PBEsol on r²SCAN geometries gives substitutional La on the Ti site in amorphous TiSi (average over sites) (remark: not checked against measurements; a learned potential made the glass; some hops differ from the host atom's; only 1 site gave a value; sites were chosen for an easy hop of the host's atom) a Q − Q$_{self}$ for the vacancy hop, with Ti as the self-diffusing atom (barrier difference less binding) of -1.41 eV.